DFT results

crystal & symmetry & system & method & solution enthalpy ΔH$_{sol}$ of magnesium [eV] & solution energy of Mg referenced to its chemical potential at saturation [eV] & misfit volume of Mg [Å^3] \\
\hline
Co25Ni4 & I-43m & dilute Mg solute & DFT (r2SCAN) & -0.40 & -0.07 & 4.7 \\